DFT results

| compound | system | functional | remark | result |
|---|---|---|---|---|
| OH-terminated α-cristobalite SiO2(101), 4.9 single SiOH/nm² | reaction O-Hf(C5H5)(NMe2)2* + H2S → O-Hf(C5H5)(NMe2)(SH)* + HNMe2 (co-reactant's ligand exchange; following O-H* + HfCp(NMe2)3 → O-Hf(C5H5)(NMe2)2* + HNMe2; the grafted Hf is bonded to one O of the surface), 1.63 nm² slab cell | r²SCAN+rVV10 | - | Bader charge of the reacting Hf atom at the transition state 2.44 e; Bader charge of the reacting N atom at the transition state -1.23 e; Bader charge of the reacting S atom at the transition state -0.48 e; Bader charge of the reacting H atom at the transition state 0.36 e |
| fluorinated (-111) facet of m-HfO2 carrying 18.3 F per square nanometre | ligand transfer F* + SOCl2 → Cl* + SOFCl, which hands Cl to a top Hf atom (originally bonded to 5 F and 3 O), lateral cell area of 1.31 nm² | r²SCAN+rVV10 | other bonds change too; the starting site has a lower form; the surface is metastable, as it has a lower form | Bader charge of the reacting Hf atom at the transition state 2.73 e; Bader charge of the reacting F atom at the transition state -0.68 e; Bader charge of the reacting S atom at the transition state 1.98 e; Bader charge of the reacting Cl atom at the transition state -0.59 e |